First-principles data

PBE gives monoclinic As1 O10 P1 Sb2 (C2) a minimum first-shell coordination distance d$_{min}$ of P of 1.553 angstrom and a longest P bond length in the first coordination shell of 1.560 angstrom.
PBE gives monoclinic Al1 As1 Ga3 P3 (Cm) a minimum first-shell coordination distance d$_{min}$ of P of 2.369 angstrom and a longest P bond length in the first coordination shell of 2.404 angstrom.
PBE predicts that monoclinic B1 Ga2 P4 Sc1 (Pm) has a minimum first-shell coordination distance d$_{min}$ of P of 2.001 angstrom and a longest P bond length in the first coordination shell of 2.534 angstrom.
PBEsol gives monoclinic As1 Ga2 P1 (Cm) a minimum first-shell coordination distance d$_{min}$ of P of 2.344 angstrom and a longest P bond length in the first coordination shell of 2.371 angstrom.
PBE predicts that Ta2N2PCl (Pc) has a minimum first-shell coordination distance d$_{min}$ of P of 2.527 angstrom and a longest P bond length in the first coordination shell of 2.535 angstrom.
PBEsol predicts that monoclinic B4 Ga1 P5 (Cm) has a minimum first-shell coordination distance d$_{min}$ of P of 1.951 angstrom and a longest P bond length in the first coordination shell of 2.012 angstrom.
r²SCAN gives monoclinic In1 K1 P2 S7 (C2) a minimum first-shell coordination distance d$_{min}$ of P of 2.005 angstrom and a longest P bond length in the first coordination shell of 2.150 angstrom.
PBE+D3(BJ) predicts that monoclinic Al2 B4 N3 P3 (Cm) has a minimum first-shell coordination distance d$_{min}$ of P of 1.767 angstrom and a longest P bond length in the first coordination shell of 1.873 angstrom.
PBE gives monoclinic Li1 P1 S3 (C2/m) a minimum first-shell coordination distance d$_{min}$ of P of 1.997 angstrom and a longest P bond length in the first coordination shell of 2.156 angstrom.
r²SCAN gives monoclinic Al1 Ga3 N2 P2 (Cm) a minimum first-shell coordination distance d$_{min}$ of P of 2.247 angstrom and a longest P bond length in the first coordination shell of 2.346 angstrom.
PBE gives monoclinic Ga8 P7 Sb1 (Cm) a minimum first-shell coordination distance d$_{min}$ of P of 2.337 angstrom and a longest P bond length in the first coordination shell of 2.447 angstrom.
PBE predicts that In3PAsSb (Cm) has a minimum first-shell coordination distance d$_{min}$ of P of 2.591 angstrom and a longest P bond length in the first coordination shell of 2.641 angstrom.
PBEsol gives monoclinic As1 Ga4 N2 P1 (Pm) a minimum first-shell coordination distance d$_{min}$ of P of 2.251 angstrom and a longest P bond length in the first coordination shell of 2.382 angstrom.